Within DD-r²SCAN, a substitutional C impurity at the La site (CLa) in hexagonal La2O3 (P-3m1) (μ_tot(q = -2) = 1 μB, μ_tot(q = -3) = 2 μB, q = -2 in a metastable atomic configuration) (remark: one charge is never the lowest (negative U); the same atoms are lower as another defect; other motions may carry the capture; the carrier changes its orbital on the way; one vibration describes it poorly; such barriers missed their lab check, and real ones can be far lower) is found to have a Marcus barrier for conduction-band electron capture by the -2 charge state of 0.13 eV.

The complex formed by a vacant N site and a substitutional Be impurity at the Ga site (VN–BeGa) in GaN (N↑ − N↓ equivalent to 0 μB at q = +2 and 1 μB at q = +1) was studied in DD-r²SCAN (remark: one charge is never the lowest (negative U); such barriers missed their lab check, and real ones can be far lower), where its Marcus barrier for conduction-band electron capture by the +2 charge state equals 0.44 eV, its classical activation energy for hole capture at charge +1, from the CC diagram equals 0.04 eV and its Marcus-theory energy barrier to hole capture, initial charge +1 equals 0.03 eV.

Within DD-r²SCAN, Al on Si's site next to As on Si's site in α-quartz SiO2 (P3221) (net spin 1 μB at charge +1 and 0 μB at charge 0) (remark: the carrier changes its orbital on the way; such barriers missed their lab check, and real ones can be far lower) is found to have a Marcus-theory energy barrier to hole capture, initial charge 0 of 0.04 eV.

The complex formed by a vacant N site and a substitutional Zn impurity at the Al site (VN–ZnAl) in AlN (N↑ − N↓ equivalent to 0 μB at q = +2 and 1 μB at q = +1) was studied in r2SCAN (remark: such barriers missed their lab check, and real ones can be far lower), where its Marcus barrier for conduction-band electron capture by the +2 charge state equals 2.09 eV, its classical activation energy for hole capture at charge +1, from the CC diagram equals 0.03 eV and its Marcus-theory energy barrier to hole capture, initial charge +1 equals 0.03 eV.